Simulation summary

Within SevenNet-0 (machine-learned potential), HfCrRuAl (F4̄3m) is found to have a mean atomic volume of 15.1 Å^3/atom.